SiO2 film on the Si(110) substrate, Si atom (bonded to 2 O at 1.61 to 1.62 Å, 1 S at 2.11 Å and 1 Si at 2.33 Å; bonded to the added S; 1.3 Å into the amorphous SiO2 from the interface) at a Si dangling bond (backed by two O and one Si) with added SH (charge 0; 2.1 Å into the amorphous SiO2 from the interface) in a stack by HSE06 ΔSCF (remark: atoms' shifts narrowly missed their lab check; one small model of the interface; the frozen core made Si's shifts 12% too large in test molecules) → Si 2p BE shift vs. the same atom without the defect 0.34 eV